Computed values

PBEsol gives rhombohedral lanthanum lutetium oxide (LaLuO3) (space group R-3) an atomic volume of 15.2 Å^3/atom.
PBEsol gives monoclinic YSc5N6 (space group P2/m) a unit cell dimension a of 5.565 Å, a b-axis length of 3.212 Å, a c-axis length of 7.864 Å, a theoretical density of 4.699 g/cm3, a mean nearest-neighbour distance of 2.240 Å and a β angle of the conventional unit cell of 90.02 °.
r²SCAN gives Ag5Cu4 (space group I4/mmm) an electronic density of states near the Fermi level (within about 0.2 eV) of 0.296 states/eV per atom.
r2SCAN+D3(BJ) predicts that trigonal WMo2VS8 (space group P3m1) has an electronic density of states near the Fermi level (within about 0.4 eV) of 0.103 states/eV per atom, a spin polarization around the Fermi energy of -49.52 % and a largest single-site spin moment (m_max) of 0.947 μ_B.
HSE06 gives orthorhombic BaCaMg2Bi4 (space group Imma) a calculated energy gap of 0.00 eV.
rMS-RPBEl gives a neutral Se vacancy (4-fold site) in Co4InSe8 (space group F-43m) (26-atom cell, from the pure elements) (remark: doubtful: it includes the strain energy of another functional's geometry) a formation energy of 1.39 eV.
HSE06 gives Se substituting for P in PdWP2 (space group P63/mmc) (1 in 16) a substitution energy E_sub of 0.66 eV.
PET-MAD-S 1.6 (machine-learned potential) gives tetragonal Mg5LaAg4 (space group P4/mmm) a Voigt–Reuss–Hill shear modulus of 26.27 GPa, an aggregate Young's modulus Y (VRH) of 67.59 GPa, an elastic stiffness c11 of 64.70 GPa, an elastic stiffness c12 of 46.10 GPa, an elastic stiffness c13 of 44.73 GPa and an elastic stiffness c33 of 75.83 GPa.
r²SCAN gives the monoclinic Li2HgHF6 (100) surface (space group C2/m) (8.4 Å film) a height difference between the highest and lowest nuclei in the film of 7.239 Å and a minimum nearest-neighbour distance of 1.062 Å.
HISS gives a neutral Se monovacancy (V_Se) (next to 1 Hg and 3 Zn) in monoclinic HgZn4Se2Te3 (space group Cm) (30-atom cell) (remark: doubtful: the k-mesh, or the interpolation on it, may be too coarse) a calculated occupied-unoccupied gap of 0.049 eV.
PBEsol gives the (110) facet of tetragonal magnesium acetylide (MgC2) (space group P42/mnm) (5.5 Å film) an E_vac − E_VBM of 6.29 eV.
HSE06 gives the orthorhombic Ba2LaO3 (010) surface (space group Immm) (10.6 Å film) a WF of 2.46 eV.